Computed values

Compound	Space group	System	Functional	Remark	Bulk modulus [GPa]
ZrHf<sub>2</sub>S<sub>4</sub>Se<sub>2</sub>	P-3m1, trigonal	-	SevenNet-0+D3(BJ) (machine-learned potential)	-	40
Eu2InBi5	I4/mmm	-	r2SCAN	not the ground state	46
full-Heusler AlRu<sub>2</sub>Ti	-	-	r2SCAN	-	226
Ni<sub>2</sub>Pt<sub>3</sub>Fe<sub>2</sub>	Cm, monoclinic	-	EAM (force field)	-	185
NiCa<sub>3</sub>N<sub>2</sub>O	P4/mmm, tetragonal	-	SevenNet-l3i5 (machine-learned potential)	not the ground state	81
rosiaite-type NiSb2O6	P-31m	-	PET-OMat-S (machine-learned potential)	-	125
ordered CdHf<sub>0.5</sub>Zr<sub>0.5</sub>N<sub>2</sub>	P2/m, monoclinic	cell parameters taken from Mg<sub>2</sub>HfZrN<sub>4</sub>	PBEsol	-	308
SnNa<sub>2</sub>MgS<sub>4</sub>	I-4, tetragonal	cell parameters taken from MgNa<sub>2</sub>SnSe<sub>4</sub>	PET-OMat-S (machine-learned potential)	doubtful: it relaxed to a cell whose proportions differ from the given one's by over 8%	15
Ag<sub>3</sub>Ni<sub>4</sub>Ir	P3m1, trigonal	-	PET-OMat-S (machine-learned potential)	-	152
SnNiHf half-Heusler	-	-	BLYP	-	125
Cr<sub>2</sub>Ta<sub>4</sub>C<sub>3</sub>	P3m1, trigonal	-	PBEsol	-	262
ordered W<sub>1.5</sub>Mo<sub>1.5</sub>Pt	P-4m2, tetragonal	-	EAM (force field)	-	157
HgCa<sub>2</sub>O<sub>3</sub>	Immm, orthorhombic	-	PBEsol	-	118
Hg<sub>2</sub>Zn<sub>3</sub>MgS<sub>2</sub>Se<sub>4</sub>	Cm, monoclinic	-	PET-OMat-S+D3(BJ) (machine-learned potential)	-	58
Ru<sub>3</sub>MoSi<sub>2</sub>	P4/mmm, tetragonal	-	r2SCAN	-	290
CoFeTi<sub>2</sub>	P4/mmm, tetragonal	-	SevenNet-l3i5 (machine-learned potential)	-	183
Sn<sub>2</sub>PbBa<sub>3</sub>O<sub>9</sub>	P-3m1, trigonal	-	MACE-MPA-0 (machine-learned potential)	-	124
WVB<sub>4</sub>	Pmmm, orthorhombic	-	HSE06	-	334
FeCaBaN<sub>2</sub>	C2/m, monoclinic	-	PET-OMat-S (machine-learned potential)	-	50
BiRbS<sub>2</sub>	R3m, rhombohedral	-	PET-OMat-S (machine-learned potential)	-	36
Fe<sub>2</sub>MnSi<sub>3</sub>	Cmmm, orthorhombic	-	r2SCAN	-	169
FeScSrBaO₆	F4̄3m	fixed BaSrScTiO₆ cell	HSE06	-	113
GaAlCuY	Cmc2<sub>1</sub>, orthorhombic	-	r2SCAN	-	92
GaAgLa	P6<sub>3</sub>/mmc, hexagonal	-	PBEsol	-	61